| crystal | case | theory | remark | lowest of the three vibrational frequencies of P (host atoms fixed) [cm⁻¹] | middle of the three vibrational frequencies of P (host atoms fixed) [cm⁻¹] | highest of the three vibrational frequencies of P (host atoms fixed) [cm⁻¹] |
|---|---|---|---|---|---|---|
| Mo(110) with subsurface interstitial P | 1.8 P atoms/nm², most stable site up to 2.15 Å deep | rev-vdW-DF2 | metastable, as a structure with a displaced host atom lies over 1 eV lower | 384 | 426 | 587 |